Simulation summary

compound & space group & system & functional & remark & result \\
\hline
WMoSTe3 & P3m1 & neutral S on the Te site (S_Te) (site 6 of 6), 48-atom host supercell & HSE06 & - & calculated widest gap near the Fermi level 0.292 eV; calculated gap between filled and empty levels 0.292 eV \\
Mg5Sn2 & C2/c & neutral Sn vacancy, 28-atom cell & HSE06 & - & density of states within about 0.4 eV of the Fermi level 0.322 states/eV per atom \\
La8Bi4SbTe3 & R-3m & - & r²SCAN & - & density of states within about 0.4 eV of the Fermi level 0.422 states/eV per atom \\
PtNi3Cu2Al4 & P3m1 & (11-20) surface plane, 4.0 Å slab & r²SCAN & - & mean distance to the nearest neighbour 2.382 Å; distance between the film's outermost nuclei 2.283 Å; shortest distance between two atoms 2.335 Å \\
Pt4Pd3Sb & I4/mmm & - & PBEsol & - & elastic constant C33 264.3 GPa; elastic constant C44 75.47 GPa; Poisson's ratio (Hill average) 0.394; longitudinal speed of sound in a polycrystal 4.230 km/s; transverse speed of sound in a polycrystal 1.772 km/s; elastic Debye temperature 239.8 K \\
Y6PdBi2 & P-62m & - & PBEsol & without LO-TO splitting & highest zone-center phonon frequency 164 cm-1 \\
V4In2CN & P-3m1 & (10-10) surface, 12.9 Å film & PBEsol & - & surface energy 2.40 J/m2 \\
Cd4S3Te & Cm & - & HISS+SOC & - & calculated smallest direct gap 1.536 eV \\
triclinic cupric tungstate & - & Ni on the W site (Ni_W), substitution level 1/4 & PBEsol & not the ground state; doubtful: the moment doesn't fit the electron count, so bands are partly filled on this k-mesh & density of states within about 0.4 eV of the Fermi level 0.459 states/eV per atom; spin polarisation near the Fermi level -12.41 %; net spin moment of the cell 1.35 μB; largest spin moment on one atom 0.626 μB \\
Y3PdZn2 & P4/mmm & - & MACE-MPA-0 (machine-learned potential) & without LO-TO splitting & highest zone-center phonon frequency 132 cm-1 \\
Ag2MoBr6 & R-3 & sheet, 1 layer & LDA & doubtful: it includes the strain energy of another functional's geometry & formation energy -0.59 eV/atom \\
ZnAg11Nb4S16 & I-42m & - & r²SCAN & - & lattice constant a 12.02 Å; lattice constant c 12.17 Å \\
TiAl2 & I41/amd & Mo substituting for Al (next to 8 Al and 4 Ti), 1 in 16 & r2SCAN+rVV10 & - & substitution energy 0.70 eV \\
Sc2HfB6 & P6/mmm & neutral interstitial B (B_i), 27-atom host supercell & rMS-RPBEl & - & density of states within about 0.4 eV of the Fermi level 0.178 states/eV per atom \\
CuNiO2 & I4122 & - & r²SCAN & - & density of states within about 0.4 eV of the Fermi level 0.510 states/eV per atom; energy of mixing from CuO and NiO in the P42/mmc structure 6.906 meV/atom \\
CaMg2V2O8 & R3m & - & HSE06 & - & median energy of the optical transitions 9.081 eV \\
MgScRhPd & - & (110) film, about 11 Å thick & v2-sregTM & - & density of states within about 0.2 eV of the Fermi level 0.482 states/eV per atom \\
MgCd2S3 & Cmc21 & (010) surface plane, 3.5 Å slab & PET-OMAD-S (machine-learned potential) & - & surface energy 0.37 J/m2 \\
AmO2 & Fm-3m & neutral Am vacancy, 24-atom cell & PBEsol & - & net spin moment of the cell 31 μB; largest spin moment on one atom 4.380 μB \\
CdZn2S3 & R3m & Ga substituting for Zn (site 1 of 2), 1 in 8 & B1WC & doubtful & net spin moment of the cell 0.250 μB; largest spin moment on one atom 0.070 μB \\
Ta4NbAu & Amm2 & - & r²SCAN & - & volume 17.7 Å³/atom \\
Hf3WC4 & C2/m & - & HSE06 & - & calculated band gap 0.00 eV \\
Co2Ni2Si3Ge5 & Cm & neutral Ge on the Si site (Ge_Si) (site 2 of 3), 36-atom supercell, referenced to the pure elements & r2SCAN+rVV10 & doubtful: it includes the strain energy of another functional's geometry & formation energy 0.24 eV \\
LaSnSe & P4/nmm & - & PBEsol & - & density of states within about 0.4 eV of the Fermi level 0.538 states/eV per atom \\